Calculated properties

Formula; Case; Method; Remark; Result
dissociation of adsorbed CHCHCHC into adsorbed CCHCHC and H on Rh(100); -; optB88-vdW//rev-vdW-DF2; not checked against measurements; reaction energy E_rxn, non-interacting separate adsorbates -0.32 eV
elementary step CH₃CH₂I* → C₂H₅* + I* on (CH₃)₃CN-covered Mo(110) with 2.9 preadsorbed (CH₃)₃CN per nm²; 1.75 nm² cell; rev-vdW-DF2; not checked against measurements; reaction energy E_rxn, non-interacting separate adsorbates -2.04 eV
NH₂/NH-terminated a-Si₃N₄ (4.3 NH₂ nm⁻², 4.3 NH nm⁻²); "etch step (*N)SiF3 + HF(g) → *NH + SiF4(g) (HF breaking the last Si-N back bond; once the site has reacted with 2 HF), at the Si that starts bonded to F at 1.58, F at 1.58, F at 1.58 and N at 1.67 Å, whose 1.67 Å bond breaks, 1.16 nm² cell"; r2SCAN+rVV10; "not checked against measurements; its edge-sharing tetrahedra may be unusually reactive; one patch of a glass that a learned potential made; one site of one small amorphous model; the surface is metastable, as it has a lower form"; "overall reaction energy (isolated reactants to isolated products) -0.14 eV; energy of reaction from infinitely separated reactants to surface-bound products prior to desorption -0.52 eV; desorption energy E_des of the volatile product 0.38 eV"
reaction Co(iPr-amd)2* → Co(CH3CH(CH3)NC(CH2)NCH(CH3)CH3)(iPr-amd)* + H* on Co/Si-terminated CoSi2(110); iPr-amd: N,N'-diisopropylacetamidinate; rev-vdW-DF2; this method puts whole depositions too far uphill; reaction energy E_rxn, non-interacting separate adsorbates -0.19 eV
the reaction CHCHCHCHCH* → CHCHCHCHC* + H* on Al/Ru-terminated RuAl(110); -; rev-vdW-DF2; not checked against measurements; reaction energy E_rxn, non-interacting separate adsorbates -0.55 eV
cleavage of Al(CH₃)₂ClI* into Al(CH₃)₂Cl* and I* on Al/Cu-terminated η2-CuAl(001) (setting with b shortest and a longest); -; r2SCAN+rVV10//rev-vdW-DF2; this method puts whole depositions too far uphill; reaction energy E_rxn, non-interacting separate adsorbates -0.44 eV
N₂O* → NO* + N* on Ru(0001) already carrying 9.8 × 10¹⁴ O adatoms/cm²; 1.02 nm² cell; RPBE//rev-vdW-DF2; not checked against measurements; reaction energy E_rxn, non-interacting separate adsorbates -0.65 eV
C₉₆H₅₄ model of a-C:H at 36 at% H; reaction C=C + NH3 → C(NH2)-CH of one molecule with one C=C bond, at one 1.35 Å bond picked for a low transition state and for a low product, with the attacked C bonded to 1 H and 2 C, and the double bond's other C to 1 H and 2 C at angles of 118° and 126° to the bond; rev-vdW-DF2 on r2SCAN+rVV10 geometries; "the same calculation in r2SCAN+rVV10 missed its lab check on reaction energies; the glass is a bond-switching model"; energy of the product minus that of the free molecule plus the empty glass -0.93 eV
Si₃H₈* → SiH₃SiH₂* + SiH₃* on tetragonal MoSi₂(112) (Si-terminated) with 5.6 I/nm² preadsorbed; 1.24 nm² cell; r2SCAN+rVV10//rev-vdW-DF2; "not checked against measurements; the surface itself rearranges; the layer rearranges into a higher form than its reference, and a lower one may exist; the search may have missed a lower arrangement of the layer"; reaction energy E_rxn, non-interacting separate adsorbates -0.13 eV
α-cristobalite SiO2(101) with 4.9 single silanols per nm²; "reaction O-Si(OEt)3* → O-SiH(OEt)2* + MeCH=O (β-hydride elimination; following O-H* + Si(OEt)4 → O-Si(OEt)3* + EtOH; the grafted Si is bonded to one O of the surface), 1.63 nm² cell"; RPBE//r2SCAN+rVV10; not checked against measurements; "overall reaction energy, products separated 1.40 eV; ΔE_r to the adsorbed product state, prior to desorption 1.64 eV; energy of desorption of the gaseous product -0.23 eV"
AlH(CH₃O)(ads) → Al(CH₃O)(ads) + H(ads) on Al-terminated D023-ZrAl₃(110); -; optB88-vdW//rev-vdW-DF2; this method puts whole depositions too far uphill; reaction energy E_rxn, non-interacting separate adsorbates 0.46 eV
the reaction SiBrCl3* → SiCl3* + Br* on Si-terminated HfSi(210) (axes b < c < a); -; r2SCAN+rVV10//rev-vdW-DF2; not checked against measurements; reaction energy E_rxn, non-interacting separate adsorbates -2.16 eV
SiCl₃F(ads) → SiCl₂F(ads) + Cl(ads) on NiSi(010) (Ni/Si termination, b < a < c); -; rev-vdW-DF2; not checked against measurements; reaction energy E_rxn, non-interacting separate adsorbates -1.14 eV
SiI₃CH₃* → CH₃* + SiI₃* on the Si-terminated C49-TiSi₂(021) surface (a < c < b); -; rev-vdW-DF2; "not checked against measurements; the surface itself rearranges; an adsorbate has partly split"; reaction energy E_rxn, non-interacting separate adsorbates -1.27 eV
HfAl₂O₅ (amorphous); reaction Hf-O + NH3 → Hf-NH2 + H-O of one molecule with one Hf-O bond, at one 2 Å bond picked as typical, with the attacked Hf bonded to 7 O, and the leaving O to 1 Al and 2 Hf at angles of 103° and 121° to the bond; r2SCAN+rVV10; "this method missed its lab check on reaction energies; a learned potential made the glass; other bonds change too; the search is unsure in glasses with a metal; the attacked bond doesn't fully break"; energy of the product minus that of the free molecule plus the empty glass 1.56 eV
reaction N2H4* → 2 NH2* on Ir(111) precovered with 2.5 Me-amd per nm²; 1.61 nm² cell, Me-amd: N,N'-dimethylacetamidinate; rev-vdW-DF2; not checked against measurements; reaction energy E_rxn, non-interacting separate adsorbates -0.95 eV
otherwise H-terminated InN(0001̄); reaction C2H5* + H* → C2H6(g) (recombinative desorption) at two neighbouring top atoms (N-C2H5 and N-H), H on three top atoms in four, 1.30 nm² cell; HSE06-D3(BJ)//r2SCAN+rVV10; not checked against measurements; overall reaction energy, products separated 4.09 eV
H-covered Ge(110); reaction Cl(g) + H* → HCl(g) (abstraction by a radical) at a surface Ge atom, 1.36 nm² cell; HSE06-D3(BJ)//r2SCAN+rVV10; not checked against measurements; "reaction energy ΔE, separated reactants → separated products -1.41 eV; E_rxn with the gaseous product still adsorbed, relative to the separated reactants -1.66 eV; energy of desorption of the gaseous product 0.26 eV"
HCl* + O* → OH* + Cl* on Ni(111); -; rev-vdW-DF2; not checked against measurements; reaction energy E_rxn, non-interacting separate adsorbates -1.47 eV
(100) germanium with a 2×1 dimer reconstruction and every dimer atom singly F-terminated; "etch step (*Ge)GeF3 + H2O(g) → *GeH + GeF3(OH)(g) (H2O breaking the last Ge-Ge back bond; once the site has reacted with 2 F2), 1.28 nm² cell"; HSE06-D3(BJ)//r2SCAN+rVV10 with a ωB97M-V cluster correction; "not checked against measurements; may include the relief of strain in an etched pit; other bonds change too"; "overall reaction energy (isolated reactants to isolated products) 0.45 eV; energy of reaction from infinitely separated reactants to surface-bound products prior to desorption -0.20 eV; desorption energy E_des of the volatile product 0.65 eV"
non-crystalline InGaZnO₄ with 6.9 surface OH per nm²; "reaction O-H* + O-Ta(NtBu)(NEt2)2* → (O)2Ta(NtBu)(NEt2)* + HNEt2 (later ligand exchange; following O-H* + Ta(NtBu)(NEt2)3 → O-Ta(NtBu)(NEt2)2* + HNEt2; the grafted Ta is bonded to two O of the surface), 1.16 nm² cell"; rev-vdW-DF2//r2SCAN+rVV10; "not checked against measurements; one patch of a glass that a learned potential made"; "overall reaction energy, products separated 1.14 eV; ΔE_r to the adsorbed product state, prior to desorption 0.76 eV; energy of desorption of the gaseous product 0.38 eV"
fluorinated alpha-Al₂O₃(0001), 15.3 F/nm²; ligand transfer F* + Si(CH3)3(OCH3) → OCH3* + SiF(CH3)3, which hands OCH3 to a top Al atom (originally bonded to 3 O and 3 F), 1.37 nm² cell; ωB97M-V//r2SCAN+rVV10; "not checked against measurements; a surface atom is also pulled from its site"; energy change from the separated reactants to the products as adsorbed, desorption not included 1.28 eV
La₂Hf₂O₇ (amorphous); reaction Hf-O + HF → Hf-F + H-O of one molecule with one Hf-O bond, at one typical bond; PBE0-D3(BJ) on r2SCAN+rVV10 geometries; "the same calculation in r2SCAN+rVV10 missed its lab check on reaction energies; a learned potential made the glass; the search is unsure in glasses with a metal; the attacked bond doesn't fully break"; energy of the product minus that of the free molecule plus the empty glass -0.05 eV
the reaction Al(C2H5)2(acac)* → Al(C2H5)(acac)* + C2H5* on Al-terminated Ni2Al3(10-11); acac: acetylacetonate; optB88-vdW//rev-vdW-DF2; this method puts whole depositions too far uphill; reaction energy E_rxn, non-interacting separate adsorbates -0.45 eV
reaction Pt(CH3)2(cod)* + O* → Pt(CH3)2* + cyclo[CH(O)CH2CH2CHCHCH2CH2CH]* on Pt(111); cod: 1,5-cyclooctadiene; optB88-vdW//rev-vdW-DF2; this method puts whole depositions too far uphill; reaction energy E_rxn, non-interacting separate adsorbates -0.19 eV
clean Si(111)-2x2, adatom model; "reaction PH2C(CH3)3(g) → PH2* + C(CH3)3* (dissociative adsorption; PH2 goes to the Si rest atom and C(CH3)3 to the Si adatom) at an adatom and the nearest rest atom (bare Si and bare Si), 1.54 nm² cell"; rev-vdW-DF2//r2SCAN+rVV10; not checked against measurements; overall reaction energy, from the separated reactants to the product -2.25 eV
LaAlO₃ (amorphous); reaction Al-O + H2O → Al-OH + H-O of one molecule with one Al-O bond, at one 1.78 Å bond picked as typical, with the attacked Al bonded to 4 O, and the leaving O to 2 Al and 1 La at angles of 114° and 122° to the bond; r2SCAN+rVV10; "this method missed its lab check on reaction energies; a learned potential made the glass; other bonds change too; the search is unsure in glasses with a metal"; energy of the product minus that of the free molecule plus the empty glass -0.08 eV
AlClI₂(ads) → AlI₂(ads) + Cl(ads) on Al/Cu-terminated θ-CuAl₂(101); -; RPBE//rev-vdW-DF2; this method puts whole depositions too far uphill; reaction energy E_rxn, non-interacting separate adsorbates 0.05 eV
amorphous Hf2Si2O5N2; reaction Si-N + H2 → Si-H + H-N of one molecule with one Si-N bond, at one 1.69 Å bond picked as typical, with the attacked Si bonded to 2 O and 2 N, and the leaving N to 3 Si at angles of 120° and 151° to the bond; r2SCAN on r2SCAN+rVV10 geometries; "the same calculation in r2SCAN+rVV10 missed its lab check on reaction energies; a learned potential made the glass; other bonds change too; the search is unsure in glasses with a metal; the attacked bond doesn't fully break"; energy of the product minus that of the free molecule plus the empty glass 1.60 eV
the reaction Ni(CH3CH(CH2)CH3)(tmeda)Cl* + H* → Ni(tmeda)Cl* + CH3CH(CH3)CH3* on Al-terminated NiAl(100); tmeda: tetramethylethylenediamine; r2SCAN+rVV10//rev-vdW-DF2; this method puts whole depositions too far uphill; reaction energy E_rxn, non-interacting separate adsorbates -2.73 eV
splitting of SiH₂I₂* into SiH₂I* and I* on Si-terminated RhSi(011) in the MnP structure type, indexed with b < a < c, precovered by 12.6 Si per square nanometre; 1.58 nm² cell; optB88-vdW//rev-vdW-DF2; "not checked against measurements; the search may have missed a lower arrangement of the layer"; reaction energy E_rxn, non-interacting separate adsorbates -0.97 eV
the reaction SiFN(CH3)2* → N(CH3)2* + SiF* on Si-terminated Mo5Si3(110); -; optB88-vdW//rev-vdW-DF2; not checked against measurements; reaction energy E_rxn, non-interacting separate adsorbates -0.17 eV